DFT results

CoRhAs₂P₂ (No. 7) by WC => me* 0.57 m₀